Relaxed structures from a DFT study of N on Si's site near the interface of pseudomorphic Si0.75Ge0.25 on Si(001)

They can include metastable forms and reference structures, such as a clean host or a free molecule. Learned potentials proposed many of the starting structures, and made any amorphous part.

A periodic cell (Ge60NSi419, charge +1), relaxed in HSE06:
480
Lattice="12.174 12.174 0 -12.174 12.174 0 0 0 32.9198" pbc="T T T"
Si -0.611 1.853 0.691
Ge -1.831 5.471 0.715
Si 1.83 6.682 0.706
Si -6.704 7.925 0.705
Si 5.469 7.926 0.704
Ge -3.053 9.133 0.713
Ge 9.12 9.135 0.712
Ge 0.631 10.306 0.689
Si -7.902 11.563 0.715
Si 4.27 11.564 0.714
Si -4.258 12.772 0.685
Si 7.914 12.772 0.686
Si -0.609 14.029 0.692
Si -9.136 15.203 0.709
Si 3.038 15.203 0.71
Si -5.494 16.462 0.686
Si 6.679 16.46 0.689
Ge -1.83 17.649 0.713
Si 1.83 18.856 0.707
Ge 0.63 22.48 0.689
Ge 0.012 0.024 2.088
Si -1.207 3.627 2.109
Si 2.405 4.847 2.059
Si -6.067 6.108 2.054
Si 6.107 6.109 2.052
Si -2.421 7.307 2.122
Si 1.233 8.475 2.108
Si -7.314 9.736 2.089
Si 4.857 9.737 2.087
Si -3.701 10.977 2.088
Si 8.47 10.979 2.089
Ge 0.015 12.197 2.088
Si -8.514 13.387 2.079
Si 3.66 13.386 2.082
Ge -4.863 14.617 2.081
Ge 7.31 14.615 2.085
Si -1.203 15.807 2.107
Si 2.405 17.021 2.06
Si -2.422 19.483 2.121
Si 1.231 20.65 2.109
Ge 4.25 5.493 3.437
Si -4.26 6.705 3.439
Ge 4.249 17.666 3.438
Si -4.262 18.882 3.437
Si -3.01 3.021 3.486
Si 0.603 4.272 3.461
Si -0.589 7.888 3.478
Si -9.132 9.132 3.467
Si 3.041 9.132 3.468
Si -5.499 10.347 3.466
Si 6.669 10.35 3.464
Ge -1.865 11.564 3.501
Ge 10.306 11.566 3.502
Si -10.308 12.782 3.468
Si 1.867 12.779 3.473
Si -6.703 13.966 3.462
Si 5.47 13.964 3.466
Si -3.008 15.201 3.479
Si 0.604 16.448 3.465
Si -0.591 20.065 3.481
Si 3.612 7.315 4.843
Si -4.87 8.509 4.797
Si 7.296 8.512 4.792
Si -1.193 9.702 4.833
Si -9.706 10.971 4.824
Si 2.471 10.968 4.832
Si -6.083 12.173 4.84
Si 6.088 12.17 4.847
Si 3.611 19.488 4.842
Si -1.2 21.88 4.834
Ge 1.209 2.431 4.873
Ge -3.639 4.874 4.86
Si 0.008 6.072 4.861
Si -2.451 13.416 4.897
Si 9.717 13.409 4.91
Ge 1.21 14.605 4.874
Ge -7.304 15.796 4.879
Ge 4.87 15.795 4.881
Ge -3.639 17.051 4.856
Si 0.006 18.25 4.864
Si 1.827 6.675 6.23
Ge -6.691 7.873 6.206
Ge 5.481 7.877 6.21
Ge -3.023 9.063 6.215
Ge 0.625 10.358 6.235
Si -7.911 11.612 6.201
Si 4.264 11.608 6.213
Si -4.284 12.809 6.225
Si 7.883 12.799 6.242
Si 1.826 18.854 6.233
Ge -3.039 21.246 6.21
Ge 0.623 22.541 6.229
Si -0.638 1.823 6.282
Si 3.031 3.046 6.289
Si -1.785 5.457 6.26
Si -0.64 13.995 6.279
Si 3.031 15.216 6.292
Si -5.464 16.422 6.267
Si 6.71 16.417 6.27
Si -1.79 17.634 6.261
Si 2.432 4.872 7.632
Si -2.431 7.233 7.643
Si 1.218 8.485 7.596
Ge -7.292 9.779 7.597
Ge 4.885 9.774 7.614
Ge -3.624 10.968 7.613
Ge 8.53 10.953 7.64
Si -8.519 13.393 7.622
Si 3.657 13.393 7.629
Si -4.866 14.608 7.622
Si 7.303 14.605 7.63
Si -1.215 15.82 7.648
Si 2.43 17.045 7.63
Si -6.092 18.219 7.633
Si 6.083 18.217 7.631
Si -2.453 19.416 7.63
Si 1.21 20.672 7.591
Si -0.001 0.025 7.654
Si -1.213 3.647 7.652
Si 0.003 12.198 7.652
Si 0.619 4.265 9.014
Si 4.264 5.439 8.998
Si -4.264 6.636 8.979
Ge -0.588 7.889 9.039
Ge 3.012 9.128 9.021
Si -5.455 10.337 8.993
Si 6.703 10.32 9.042
Si -1.792 11.56 9.033
Si 10.376 11.569 9.034
Si -10.338 12.806 9
Si 1.836 12.797 9.001
Si -6.697 14.026 8.977
Si 5.478 14.019 8.992
Si -3.05 15.198 9.006
Si 9.126 15.198 9.004
Si 0.616 16.433 9.009
Si 4.265 17.606 8.995
Si -4.272 18.815 8.988
Ge -0.618 20.087 9.012
Ge 3.013 21.315 9.012
Si 1.252 2.454 10.37
Si -3.684 4.837 10.363
Si 0.072 6.051 10.443
Ge 3.666 7.25 10.437
Ge -4.854 8.493 10.38
Ge 7.295 8.455 10.438
Si -1.208 9.749 10.421
Si -9.807 10.989 10.386
Si 2.38 10.977 10.384
Ge -6.049 12.192 10.359
Ge 6.119 12.19 10.39
Si -2.431 13.381 10.371
Si 9.73 13.381 10.375
Si 1.256 14.621 10.368
Si -7.305 15.81 10.386
Si 4.868 15.809 10.394
Si -3.688 17.013 10.364
Si 0.028 18.243 10.389
Ge 3.657 19.43 10.413
Si -1.223 21.933 10.422
Ge -1.848 5.504 11.744
Ge -1.854 17.681 11.742
Ge -0.586 1.795 11.753
Si 3.046 3.07 11.765
Si -6.671 7.853 11.793
Si -3.027 9.145 11.779
Si 9.136 9.157 11.794
Si 0.619 10.323 11.782
Ge -7.92 11.546 11.758
Ge 4.224 11.561 11.775
Si -4.219 12.762 11.776
Si 7.954 12.799 11.799
Ge -0.579 13.959 11.759
Si 3.046 15.218 11.772
Si -5.496 16.436 11.76
Si 6.692 16.424 11.762
Si 1.807 18.837 11.801
Si 0.604 22.512 11.786
Si 1.875 6.626 11.879
Si 5.473 7.796 11.885
Si 1.254 8.506 13.144
Si -8.619 13.407 13.125
Si -4.808 14.64 13.095
Si 7.327 14.625 13.137
Si -2.478 19.509 13.147
Si 1.232 20.687 13.131
Ge -1.219 3.657 13.184
Si -2.473 7.332 13.151
Ge -7.302 9.683 13.19
Ge 4.884 9.695 13.204
Si -3.629 10.956 13.155
Si 8.531 10.971 13.166
Si 0.02 12.117 13.172
Si 3.614 13.402 13.159
Ge -1.221 15.83 13.182
Si 2.442 17.029 13.159
Si 6.094 18.226 13.168
Si 0.006 24.309 13.172
Si 2.537 4.806 13.282
Si -6.114 18.132 13.29
Ge -6.636 13.789 14.366
Si -3.079 3.08 14.548
Si 0.645 4.258 14.529
Si -4.272 6.707 14.53
Ge -0.616 7.942 14.521
Si -5.44 10.343 14.523
Si -1.814 11.549 14.524
Si 10.355 11.56 14.528
Si -10.355 12.746 14.54
Si 1.838 12.72 14.53
Ge 5.48 14.003 14.534
Si 0.641 16.419 14.534
Si 4.257 17.646 14.533
Si -4.27 18.878 14.533
Ge -0.628 20.113 14.521
Si 3.037 9.058 14.569
Si 6.736 10.358 14.564
Si -3.085 15.247 14.556
Si 3.008 21.268 14.56
Si 4.346 5.237 14.851
Ge 1.374 2.48 15.918
Si -3.662 4.897 15.916
Ge 0.029 6.076 15.943
Si 3.677 7.245 15.947
Si -4.872 8.523 15.916
Si 7.307 8.522 15.915
Si -1.227 9.769 15.933
Si -9.746 10.935 15.903
Si 2.451 10.912 15.915
Si 6.109 12.161 15.932
Ge -2.457 13.388 15.911
Ge 9.778 13.422 15.918
Ge 1.232 14.574 15.923
Si 4.87 15.855 15.928
Si -3.82 17.026 15.9
Ge -0.05 18.218 15.936
Si 3.629 19.454 15.913
Si -1.232 21.946 15.929
Si -6.083 12.114 15.966
N -7.391 16.122 16.135
Si -8.809 15.425 17.128
Si -5.829 16.432 17.11
Si -0.523 1.868 17.312
Si -1.847 5.475 17.298
Si 1.86 6.729 17.332
Si -6.715 7.921 17.266
Si 5.476 7.943 17.287
Si -3.051 9.138 17.282
Si 9.124 9.135 17.281
Si 0.608 10.367 17.282
Si -7.94 11.563 17.279
Si 4.266 11.567 17.277
Si -4.293 12.783 17.312
Si 7.917 12.788 17.305
Si -0.624 14.006 17.319
Si 3.072 15.23 17.304
Si 6.695 16.456 17.282
Si -1.958 17.609 17.291
Si 1.817 18.863 17.306
Si 0.603 22.536 17.279
Si -8.449 13.494 18.543
Si -4.992 14.661 18.548
Si 0.019 0.018 18.645
Si 2.493 4.885 18.627
Si -6.095 6.103 18.642
Si 6.043 6.083 18.609
Si -2.439 7.313 18.647
Si -7.314 9.741 18.642
Si 3.661 13.393 18.645
Si 7.304 14.624 18.644
Si -2.455 19.475 18.636
Si 1.211 20.705 18.639
Si -1.209 3.664 18.657
Si 1.215 8.554 18.659
Si 4.868 9.76 18.653
Si -3.669 10.953 18.657
Si 8.523 10.959 18.651
Si -0.006 12.179 18.656
Si -1.257 15.831 18.652
Si 2.428 17.044 18.66
Si -10.304 12.856 19.933
Si -3.127 15.242 19.944
Si -3.041 3.046 20.007
Si 0.641 4.267 19.979
Si 4.261 5.512 20.031
Si -4.267 6.706 20.005
Si -0.612 7.926 20.005
Si -9.14 9.143 20.002
Si 3.043 9.154 20.016
Si -5.492 10.346 20.012
Si 6.695 10.358 20.011
Si -1.839 11.57 20.006
Si 10.357 11.576 20
Si 1.826 12.796 20.005
Si -6.698 14.004 20.014
Si 5.482 14.007 20.008
Si 0.585 16.444 20.002
Si 4.256 17.664 20.009
Si -4.286 18.856 19.975
Si -0.619 20.086 19.992
Si 0.019 6.095 21.347
Si 7.289 8.515 21.349
Si -9.722 11.008 21.319
Si -2.484 13.414 21.325
Si 1.228 2.45 21.351
Si -3.652 4.876 21.36
Si 3.646 7.332 21.383
Si -4.877 8.524 21.372
Si -1.227 9.747 21.37
Si 2.432 10.976 21.373
Si -6.09 12.177 21.368
Si 6.089 12.184 21.37
Si 9.739 13.395 21.365
Si 1.203 14.62 21.359
Si -7.307 15.84 21.366
Si 4.867 15.835 21.365
Si -3.673 17.049 21.352
Si -0.007 18.271 21.362
Si 3.646 19.491 21.365
Si -1.219 21.918 21.352
Si -0.602 1.834 22.712
Si 3.042 3.057 22.725
Si -1.815 5.482 22.708
Si 1.822 6.711 22.732
Si -6.703 7.919 22.729
Si 5.477 7.927 22.734
Si -3.049 9.136 22.73
Si 9.124 9.129 22.708
Si 0.601 10.361 22.725
Si -7.918 11.577 22.722
Si 4.26 11.58 22.73
Si -4.269 12.787 22.725
Si 7.915 12.787 22.728
Si -0.643 14.016 22.695
Si 3.033 15.23 22.719
Si -5.485 16.442 22.729
Si 6.696 16.44 22.723
Si -1.839 17.656 22.711
Si 1.82 18.881 22.722
Si 0.619 22.551 22.689
Si 0 0.008 24.074
Si -1.214 3.659 24.076
Si 2.432 4.881 24.086
Si -6.089 6.091 24.084
Si 6.083 6.095 24.088
Si -2.431 7.304 24.078
Si 1.209 8.536 24.089
Si -7.31 9.749 24.082
Si 4.868 9.753 24.089
Si -3.657 10.963 24.088
Si 8.519 10.954 24.079
Si -0.022 12.193 24.07
Si -8.526 13.402 24.083
Si 3.644 13.407 24.083
Si -4.875 14.614 24.085
Si 7.304 14.614 24.084
Si -1.228 15.834 24.076
Si 2.429 17.055 24.082
Si -2.441 19.483 24.074
Si 1.219 20.721 24.064
Si -3.041 3.047 25.44
Si 0.606 4.269 25.445
Si 4.258 5.486 25.446
Si -4.258 6.696 25.44
Si -0.614 7.92 25.448
Si -9.135 9.14 25.44
Si 3.039 9.142 25.444
Si -5.484 10.354 25.444
Si 6.695 10.355 25.447
Si -1.832 11.574 25.447
Si 10.348 11.569 25.436
Si -10.352 12.791 25.441
Si 1.81 12.798 25.433
Si -6.7 14.005 25.445
Si 5.474 14.008 25.442
Si -3.048 15.222 25.444
Si 0.601 16.443 25.438
Si 4.257 17.657 25.442
Si -4.261 18.875 25.444
Si -0.61 20.101 25.428
Si 1.215 2.442 26.805
Si -3.654 4.869 26.803
Si -0.004 6.093 26.807
Si 3.648 7.313 26.802
Si -4.869 8.524 26.799
Si 7.304 8.526 26.804
Si -1.222 9.747 26.806
Si -9.741 10.965 26.802
Si 2.426 10.971 26.797
Si -6.093 12.179 26.806
Si 6.082 12.181 26.804
Si -2.439 13.399 26.81
Si 9.739 13.395 26.802
Si 1.211 14.62 26.802
Si -7.308 15.831 26.804
Si 4.867 15.831 26.803
Si -3.657 17.047 26.805
Si -0.004 18.273 26.795
Si 3.648 19.485 26.797
Si -1.219 21.919 26.8
Si -0.609 1.831 28.167
Si 3.043 3.048 28.166
Si -1.831 5.477 28.166
Si 1.825 6.702 28.165
Si -6.696 7.913 28.156
Si 5.476 7.915 28.16
Si -3.047 9.137 28.166
Si 9.13 9.137 28.164
Si 0.608 10.354 28.163
Si -7.918 11.57 28.168
Si 4.253 11.574 28.162
Si -4.268 12.787 28.167
Si 7.909 12.787 28.163
Si -0.61 14.009 28.169
Si 3.042 15.224 28.163
Si -5.483 16.436 28.167
Si 6.692 16.435 28.165
Si -1.829 17.656 28.16
Si 1.824 18.876 28.159
Si 0.609 22.526 28.161
Si 0.004 0.003 29.523
Si -1.22 3.655 29.534
Si 2.435 4.876 29.524
Si 6.077 6.088 29.524
Si -2.443 7.304 29.521
Si 1.219 8.529 29.525
Si -7.302 9.737 29.517
Si 4.868 9.741 29.515
Si -3.656 10.963 29.529
Si 8.519 10.964 29.526
Si 0.003 12.18 29.524
Si -8.523 13.398 29.53
Si 3.65 13.4 29.528
Si -4.877 14.61 29.53
Si 7.298 14.609 29.528
Si -1.219 15.834 29.532
Si 2.434 17.051 29.521
Si 6.077 18.261 29.522
Si -2.441 19.479 29.52
Si 1.22 20.702 29.523
Si 0.615 4.265 30.888
Si 4.255 5.481 30.895
Si -4.273 6.697 30.88
Si -0.612 7.909 30.874
Si -9.12 9.125 30.884
Si 3.053 9.127 30.884
Si -5.485 10.351 30.885
Si 6.688 10.353 30.882
Si -1.823 11.576 30.882
Si 10.35 11.575 30.881
Si -10.347 12.783 30.891
Si 1.827 12.785 30.89
Si -6.701 14.002 30.9
Si 5.473 14.003 30.898
Si -3.05 15.217 30.888
Si 9.123 15.214 30.889
Si 0.616 16.441 30.888
Si 4.255 17.655 30.894
Si -4.272 18.873 30.878
Si -0.611 20.084 30.872
Si -3.681 4.867 32.235
Si 0.018 6.097 32.242
Si -4.901 8.515 32.239
Si 7.273 8.518 32.237
Si -1.221 9.736 32.216
Si -9.698 10.96 32.237
Si 2.475 10.962 32.236
Si -3.68 17.043 32.234
Si 0.02 18.273 32.242
Si -1.222 21.91 32.216
Si 1.219 2.437 32.252
Si 3.649 7.305 32.263
Si -6.088 12.171 32.257
Si 6.085 12.172 32.255
Si -2.431 13.395 32.257
Si 9.742 13.393 32.257
Si 1.22 14.613 32.252
Si -7.319 15.829 32.261
Si 4.855 15.828 32.261
Si 3.649 19.478 32.264

A periodic cell (Ge60NSi419, net moment 1 μB), relaxed in HSE06:
480
Lattice="12.174 12.174 0 -12.174 12.174 0 0 0 32.9198" pbc="T T T"
Si -0.611 1.852 0.693
Ge -1.83 5.47 0.716
Si 1.831 6.68 0.707
Si -6.704 7.924 0.706
Si 5.47 7.925 0.704
Ge -3.053 9.132 0.714
Ge 9.12 9.134 0.713
Ge 0.631 10.305 0.69
Si -7.903 11.562 0.717
Si 4.27 11.563 0.715
Si -4.258 12.771 0.687
Si 7.914 12.771 0.687
Si -0.61 14.026 0.692
Si -9.136 15.202 0.71
Si 3.038 15.202 0.711
Si -5.494 16.46 0.687
Si 6.679 16.459 0.689
Ge -1.83 17.647 0.714
Si 1.83 18.855 0.708
Ge 0.63 22.479 0.691
Ge 0.013 0.022 2.09
Si -1.206 3.626 2.111
Si 2.406 4.846 2.061
Si -6.066 6.106 2.055
Si 6.107 6.108 2.054
Si -2.42 7.305 2.123
Si 1.234 8.473 2.109
Si -7.314 9.734 2.091
Si 4.858 9.735 2.087
Si -3.701 10.976 2.091
Si 8.47 10.977 2.09
Ge 0.015 12.195 2.09
Si -8.514 13.386 2.082
Si 3.66 13.385 2.083
Ge -4.863 14.616 2.083
Ge 7.31 14.614 2.086
Si -1.205 15.803 2.106
Si 2.405 17.019 2.06
Si -2.422 19.482 2.122
Si 1.231 20.649 2.111
Ge 4.251 5.491 3.44
Si -4.259 6.703 3.44
Ge 4.25 17.663 3.439
Si -4.262 18.88 3.44
Si -3.01 3.019 3.487
Si 0.605 4.269 3.464
Si -0.587 7.885 3.48
Si -9.132 9.13 3.469
Si 3.044 9.128 3.468
Si -5.499 10.345 3.468
Si 6.67 10.347 3.466
Ge -1.865 11.561 3.504
Ge 10.305 11.564 3.504
Si -10.308 12.78 3.471
Si 1.868 12.777 3.474
Si -6.703 13.964 3.465
Si 5.47 13.961 3.467
Si -3.008 15.199 3.482
Si 0.602 16.443 3.462
Si -0.592 20.063 3.482
Si 3.614 7.312 4.846
Si -4.869 8.506 4.798
Si 7.295 8.509 4.795
Si -1.192 9.698 4.835
Si -9.705 10.969 4.828
Si 2.474 10.964 4.83
Si -6.083 12.17 4.844
Si 6.089 12.167 4.849
Si 3.611 19.485 4.843
Si -1.201 21.877 4.837
Ge 1.21 2.429 4.877
Ge -3.637 4.872 4.863
Si 0.01 6.07 4.863
Si -2.452 13.413 4.901
Si 9.717 13.408 4.912
Ge 1.21 14.602 4.875
Ge -7.304 15.793 4.883
Ge 4.87 15.792 4.883
Ge -3.64 17.048 4.86
Si 0.003 18.243 4.861
Si 1.829 6.671 6.234
Ge -6.69 7.87 6.207
Ge 5.482 7.873 6.215
Ge -3.022 9.059 6.216
Ge 0.631 10.352 6.232
Si -7.91 11.609 6.206
Si 4.265 11.603 6.215
Si -4.284 12.806 6.23
Si 7.884 12.795 6.244
Si 1.822 18.844 6.227
Ge -3.039 21.243 6.214
Ge 0.622 22.537 6.231
Si -0.638 1.819 6.284
Si 3.032 3.041 6.295
Si -1.782 5.454 6.263
Si -0.639 13.992 6.281
Si 3.031 15.213 6.293
Si -5.464 16.418 6.273
Si 6.711 16.414 6.271
Si -1.791 17.631 6.263
Si 2.434 4.868 7.637
Si -2.428 7.229 7.645
Si 1.22 8.481 7.599
Ge -7.29 9.773 7.599
Ge 4.884 9.77 7.618
Ge 8.53 10.95 7.644
Ge -3.624 10.962 7.615
Si 0.01 12.19 7.646
Si -8.516 13.39 7.628
Si 3.658 13.389 7.63
Si -4.869 14.604 7.63
Si 7.305 14.602 7.632
Si 2.43 17.041 7.631
Si -6.093 18.214 7.639
Si 6.085 18.214 7.632
Si -2.456 19.412 7.635
Si 1.205 20.658 7.582
Si 0.001 0.023 7.657
Si -1.208 3.644 7.656
Si -1.218 15.817 7.651
Si 0.625 4.256 9.021
Si 4.266 5.43 9.007
Si -4.262 6.634 8.981
Ge -0.585 7.883 9.043
Ge 3.012 9.123 9.027
Si -5.456 10.338 8.998
Si 6.703 10.314 9.046
Si -1.782 11.554 9.023
Si 10.377 11.565 9.037
Si -10.336 12.798 9.004
Si 1.836 12.794 9.002
Si -6.696 14.02 8.989
Si 5.479 14.015 8.992
Si -3.05 15.193 9.011
Si 9.129 15.195 9.007
Si 0.615 16.431 9.011
Si 4.265 17.603 8.995
Si -4.273 18.807 8.995
Ge -0.619 20.083 9.014
Ge 3.005 21.298 8.997
Si 1.265 2.449 10.379
Si -3.681 4.834 10.364
Si 0.078 6.045 10.448
Ge 3.666 7.244 10.443
Ge 7.29 8.449 10.444
Ge -4.853 8.489 10.381
Si -1.208 9.745 10.42
Si -9.805 10.964 10.367
Si 2.379 10.975 10.386
Ge -6.051 12.183 10.37
Ge 6.12 12.186 10.392
Si -2.427 13.364 10.36
Si 9.735 13.378 10.378
Si 1.254 14.618 10.37
Si -7.305 15.805 10.401
Si 4.869 15.806 10.393
Si -3.696 17.005 10.374
Si 0.026 18.24 10.393
Ge 3.659 19.427 10.412
Si -1.224 21.929 10.426
Ge -1.844 5.499 11.746
Ge -7.948 11.54 11.743
Ge -1.857 17.675 11.744
Ge -0.578 1.79 11.754
Si -6.672 7.854 11.796
Si -3.027 9.145 11.781
Si 9.134 9.153 11.796
Si 0.617 10.322 11.783
Ge 4.224 11.559 11.777
Si -4.206 12.768 11.768
Si 7.956 12.795 11.8
Ge -0.585 13.958 11.757
Si -9.118 15.219 11.789
Si 3.045 15.218 11.771
Si -5.491 16.414 11.781
Si 6.693 16.42 11.761
Si 1.808 18.837 11.801
Si 0.608 22.511 11.782
Si 1.879 6.617 11.889
Si 5.472 7.785 11.895
Si -2.472 7.329 13.149
Si 1.254 8.505 13.144
Si -8.561 13.376 13.121
Si -4.831 14.592 13.095
Si 7.33 14.622 13.137
Si 1.235 20.689 13.132
Ge -1.211 3.653 13.185
Ge -7.295 9.691 13.183
Ge 4.884 9.693 13.205
Si -3.637 10.954 13.151
Si 8.535 10.969 13.167
Si 0.015 12.118 13.172
Si 3.614 13.402 13.159
Ge -1.233 15.824 13.188
Si 2.441 17.029 13.159
Si 6.095 18.223 13.165
Si -2.482 19.504 13.15
Si 0.023 24.31 13.177
Si 2.55 4.8 13.294
Si -6.122 18.12 13.303
Ge -6.662 13.899 14.434
Si -3.072 3.072 14.547
Si 0.651 4.257 14.533
Si -4.267 6.692 14.53
Ge -0.617 7.944 14.521
Si -5.437 10.335 14.536
Si -1.824 11.553 14.521
Si 10.364 11.559 14.525
Si 1.832 12.731 14.528
Si -10.325 12.757 14.523
Ge 5.48 14.004 14.533
Si -3.113 15.243 14.54
Si 0.635 16.422 14.53
Si 4.257 17.649 14.531
Si -4.275 18.876 14.536
Ge -0.629 20.114 14.518
Si 3.03 9.078 14.572
Si 6.737 10.358 14.564
Si 3.014 21.275 14.556
Si 4.335 5.267 14.886
Ge 1.393 2.482 15.92
Si -3.658 4.887 15.913
Ge 0.03 6.078 15.942
Si 3.666 7.275 15.95
Si -4.868 8.51 15.902
Si 7.305 8.524 15.916
Si -1.232 9.775 15.93
Si -9.737 10.947 15.899
Si 2.444 10.929 15.915
Si -6.083 12.124 15.905
Si 6.11 12.163 15.932
Ge -2.472 13.396 15.908
Ge 9.787 13.418 15.918
Ge 1.225 14.582 15.923
Si 4.87 15.857 15.926
Si -3.837 17.021 15.902
Ge -0.055 18.22 15.935
Si 3.629 19.459 15.909
Si -1.228 21.947 15.929
N -7.444 16.28 16.26
Si -5.845 16.473 17.14
Si -8.82 15.47 17.159
Si -0.511 1.871 17.306
Si -1.847 5.476 17.298
Si 1.855 6.739 17.336
Si -6.711 7.924 17.26
Si 5.473 7.953 17.293
Si -3.057 9.139 17.276
Si 9.125 9.137 17.28
Si 0.602 10.375 17.281
Si -7.917 11.58 17.257
Si 4.264 11.575 17.277
Si -4.321 12.783 17.293
Si 7.92 12.79 17.303
Si -0.634 14.01 17.312
Si 3.069 15.235 17.301
Si 6.695 16.457 17.279
Si -1.968 17.609 17.285
Si 1.816 18.866 17.302
Si 0.61 22.542 17.272
Si -8.446 13.507 18.53
Si -5.001 14.67 18.535
Si 0.023 0.021 18.642
Si -6.096 6.107 18.638
Si 6.051 6.11 18.634
Si -2.441 7.318 18.643
Si -7.314 9.755 18.628
Si -3.675 10.964 18.644
Si 3.659 13.4 18.645
Si 7.304 14.626 18.642
Si -1.263 15.835 18.649
Si -2.456 19.478 18.635
Si 1.213 20.711 18.635
Si -1.208 3.665 18.655
Si 2.47 4.903 18.653
Si 1.209 8.563 18.66
Si 4.867 9.769 18.655
Si 8.525 10.962 18.651
Si -0.012 12.187 18.653
Si 2.426 17.049 18.657
Si -10.297 12.863 19.924
Si -3.136 15.247 19.935
Si -3.041 3.048 20.004
Si 0.627 4.278 19.994
Si 4.258 5.524 20.037
Si -4.269 6.71 20.002
Si -0.617 7.933 20.006
Si -9.135 9.15 19.992
Si 3.04 9.16 20.016
Si -5.493 10.35 20.003
Si 6.696 10.365 20.012
Si -1.847 11.575 20
Si 10.36 11.58 19.996
Si 1.822 12.801 20.002
Si -6.699 14.011 20.008
Si 5.481 14.012 20.007
Si 0.582 16.448 19.997
Si 4.256 17.668 20.006
Si -4.281 18.875 19.99
Si -0.617 20.09 19.987
Si 1.227 2.452 21.349
Si -9.72 11.014 21.312
Si -2.489 13.421 21.319
Si -3.674 17.054 21.35
Si -1.217 21.921 21.349
Si -3.653 4.88 21.358
Si 0.009 6.105 21.357
Si 3.643 7.34 21.389
Si -4.879 8.53 21.366
Si 7.292 8.529 21.359
Si -1.232 9.755 21.367
Si 2.429 10.982 21.372
Si -6.091 12.182 21.361
Si 6.088 12.19 21.371
Si 9.739 13.397 21.363
Si 1.2 14.625 21.356
Si -7.309 15.845 21.363
Si 4.865 15.839 21.364
Si -0.008 18.274 21.359
Si 3.646 19.498 21.36
Si -0.602 1.836 22.71
Si 3.041 3.061 22.722
Si -1.822 5.488 22.714
Si 1.818 6.717 22.735
Si -6.703 7.923 22.725
Si 5.476 7.934 22.737
Si -3.053 9.14 22.728
Si 9.128 9.138 22.712
Si 0.597 10.366 22.723
Si -7.917 11.581 22.717
Si 4.258 11.584 22.729
Si -4.271 12.791 22.721
Si 7.916 12.791 22.728
Si -0.646 14.02 22.691
Si 3.031 15.233 22.717
Si -5.486 16.446 22.726
Si 6.695 16.443 22.722
Si -1.839 17.659 22.709
Si 1.82 18.885 22.717
Si 0.622 22.555 22.684
Si 0 0.01 24.072
Si -1.215 3.661 24.075
Si 2.43 4.884 24.085
Si -6.09 6.095 24.082
Si 6.083 6.099 24.087
Si -2.436 7.31 24.08
Si 1.206 8.542 24.09
Si -7.311 9.753 24.078
Si 4.867 9.759 24.091
Si -3.659 10.968 24.085
Si 8.52 10.961 24.082
Si -0.025 12.197 24.067
Si -8.526 13.405 24.08
Si 3.643 13.41 24.082
Si -4.876 14.617 24.082
Si 7.304 14.617 24.084
Si -1.229 15.837 24.074
Si 2.428 17.058 24.079
Si -2.44 19.486 24.073
Si 1.219 20.724 24.061
Si -3.041 3.05 25.44
Si 0.605 4.271 25.444
Si 4.257 5.488 25.445
Si -4.262 6.7 25.442
Si -0.617 7.924 25.448
Si -9.135 9.143 25.437
Si 3.037 9.145 25.445
Si -5.486 10.357 25.442
Si 6.695 10.358 25.448
Si -1.834 11.577 25.445
Si 10.349 11.573 25.438
Si -10.352 12.793 25.439
Si 1.809 12.8 25.432
Si -6.701 14.008 25.442
Si 5.474 14.01 25.441
Si -3.049 15.224 25.442
Si 0.601 16.446 25.436
Si 4.257 17.66 25.44
Si -4.261 18.878 25.442
Si -0.608 20.103 25.426
Si 1.214 2.444 26.803
Si -3.655 4.872 26.803
Si -0.005 6.095 26.807
Si 3.647 7.315 26.801
Si -4.871 8.528 26.8
Si 7.304 8.528 26.803
Si -1.224 9.75 26.807
Si -9.742 10.967 26.8
Si 2.424 10.974 26.798
Si -6.094 12.181 26.805
Si 6.082 12.184 26.804
Si -2.44 13.402 26.808
Si 9.739 13.398 26.803
Si 1.211 14.623 26.802
Si -7.308 15.833 26.803
Si 4.866 15.834 26.802
Si -3.657 17.048 26.803
Si -0.003 18.275 26.794
Si 3.648 19.488 26.796
Si -1.218 21.92 26.799
Si -0.609 1.833 28.167
Si 3.043 3.049 28.165
Si -1.831 5.479 28.166
Si 1.824 6.704 28.164
Si -6.698 7.915 28.157
Si 5.476 7.916 28.159
Si -3.049 9.138 28.167
Si 9.13 9.138 28.163
Si 0.607 10.356 28.163
Si -7.919 11.571 28.167
Si 4.253 11.575 28.163
Si -4.268 12.788 28.166
Si 7.909 12.789 28.163
Si -0.61 14.01 28.168
Si 3.041 15.225 28.162
Si -5.483 16.437 28.166
Si 6.691 16.436 28.165
Si -1.829 17.657 28.159
Si 1.824 18.877 28.159
Si 0.609 22.527 28.16
Si 0.004 0.004 29.523
Si -1.22 3.656 29.534
Si 2.435 4.877 29.524
Si 6.076 6.088 29.523
Si -2.443 7.305 29.521
Si 1.219 8.53 29.525
Si -7.304 9.739 29.517
Si 4.868 9.741 29.515
Si -3.657 10.964 29.529
Si 8.52 10.964 29.526
Si 0.002 12.181 29.524
Si -8.524 13.399 29.53
Si 3.649 13.401 29.528
Si -4.878 14.61 29.53
Si 7.297 14.61 29.529
Si -1.219 15.835 29.532
Si 2.434 17.052 29.521
Si 6.077 18.262 29.522
Si -2.441 19.48 29.519
Si 1.22 20.702 29.523
Si 0.615 4.265 30.888
Si 4.255 5.481 30.895
Si -4.274 6.698 30.88
Si -0.612 7.909 30.874
Si -9.121 9.126 30.885
Si 3.053 9.127 30.885
Si -5.485 10.351 30.886
Si 6.689 10.352 30.882
Si -1.824 11.575 30.883
Si 10.351 11.575 30.882
Si -10.347 12.784 30.892
Si 1.827 12.785 30.891
Si -6.701 14.002 30.9
Si 5.473 14.003 30.898
Si -3.05 15.216 30.888
Si 9.123 15.214 30.89
Si 0.616 16.441 30.888
Si 4.255 17.655 30.894
Si -4.272 18.873 30.878
Si -0.611 20.083 30.873
Si -3.681 4.866 32.236
Si 0.019 6.097 32.243
Si -4.901 8.515 32.24
Si 7.273 8.517 32.237
Si -1.221 9.736 32.217
Si -9.699 10.96 32.238
Si 2.475 10.961 32.237
Si -3.68 17.042 32.234
Si 0.019 18.273 32.242
Si -1.221 21.91 32.216
Si 1.219 2.437 32.253
Si 3.649 7.305 32.263
Si -6.088 12.171 32.258
Si 6.085 12.172 32.256
Si -2.432 13.393 32.257
Si 9.742 13.392 32.257
Si 1.219 14.612 32.252
Si -7.319 15.828 32.261
Si 4.855 15.828 32.262
Si 3.649 19.478 32.265
